formula  system  theory  remark  thermochemical threshold at 0 K [eV]
gas-phase DEA reaction PF2 + e⁻ → PF + F⁻  -  CCSD(T)//ωB97X-D3(BJ)  not checked against measurements  1.73
electron-attachment-induced fragmentation of vapor-phase GaH2I into GaH2⁻ and neutral I  -  ωB97M-V//ωB97X-D3(BJ)  not checked against measurements  2.01
the gas-phase dissociative electron attachment e⁻ + SnFBr3 → SnFBr2 + Br⁻  -  CCSD(T)//ωB97X-D3(BJ)  not checked against measurements  -0.24
the gas-phase ion-pair formation e⁻ + WO2I2 → WO2I⁺ + I⁻ + e⁻  -  r2SCAN-D4//ωB97X-D3(BJ)  not checked against measurements  9.36
gas-phase dissociative ionization e⁻ + YCl2(OEt) → YCl2⁺ + OEt + 2 e⁻  -  B2GP-PLYP-D3(BJ)//ωB97X-D3(BJ)  not checked against measurements; a structure keeps a stray imaginary mode  11.68
gas-phase EI fragmentation BCl2(NH3) + e⁻ → [BCl(NH3)]⁺ + Cl + 2e⁻  -  PBE0-D3(BJ)//ωB97X-D3(BJ)  not checked against measurements  10.94
gas-phase dissociative electron attachment e⁻ + TeMe(NHMe) → TeMe + NHMe⁻  -  CCSD(T)//ωB97X-D3(BJ)  not checked against measurements  1.53
gas-phase dissociative ionization e⁻ + LaH(vinyl)2 → La(vinyl)2 + H⁺ + 2 e⁻  -  r2SCAN-D4//ωB97X-D3(BJ)  not checked against measurements  16.46
O⁻ formation from gaseous AsOBr2 by electron-induced ion-pair dissociation, leaving AsBr2⁺  -  CCSD(T)//ωB97X-D3(BJ)  not checked against measurements  10.36
formation of the TiF(OH)2⁺/OH⁻ ion pair in electron collisions with free TiF(OH)3 molecules  -  B2GP-PLYP-D3(BJ)//ωB97X-D3(BJ)  not checked against measurements  10.69
electron-attachment-induced fragmentation of vapor-phase BH2F into BH2⁻ and neutral F  -  ωB97M-V//ωB97X-D3(BJ)  not checked against measurements; a ground state's spin is unsure  7.04
gas-phase dissociative electron attachment e⁻ + ScH(OMe)2 → ScH(OMe)⁻ + OCH3  -  B2GP-PLYP-D3(BJ)//ωB97X-D3(BJ)  not checked against measurements  4.53
the gas-phase dissociative electron attachment e⁻ + SnCl2 → SnCl⁻ + Cl  -  PBE0-D3(BJ)//ωB97X-D3(BJ)  not checked against measurements  2.54
the gas-phase dissociative electron attachment e⁻ + Zr(OiPr)2 → Zr(OiPr)⁻ + OiPr  -  B2GP-PLYP-D3(BJ)//ωB97X-D3(BJ)  not checked against measurements; a ground state's spin is unsure; spin-contaminated  4.85
gas-phase ion-pair formation e⁻ + Rh(Me-amd)(CO)2 → Rh(CO)2⁺ + Me-amd⁻ + e⁻  Me-amd: N,N'-dimethylacetamidinato  ωB97M-V//ωB97X-D3(BJ)  not checked against measurements; a ground state's spin is unsure  9.77
the gas-phase ion-pair formation e⁻ + Si5H12 → Si(SiH3)3⁻ + SiH3⁺ + e⁻  -  ωB97M-V//ωB97X-D3(BJ)  not checked against measurements  8.59